| Crystal | System | Method | Remark | log10 of the ratio of the uptake rate on W(110) to that on SiO2 at 150 °C |
|---|---|---|---|---|
| bare W(110) versus amorphous SiO2 with 4.1 OH per nm² | initial uptake of HfCl4 after the inhibitor benzaldehyde (100 Pa; a full layer wherever it stays), precursor at 10 Pa | transition-state theory on r2SCAN+rVV10 (no better than guessing on published processes) | this method missed its lab check on sticking probabilities; first steps on ideal surfaces, not a film's selectivity; one patch of a glass that a learned potential made; the slab has a lower form; this approach missed its lab check on selectivity; uptake on W(110) is rough | 0.0 |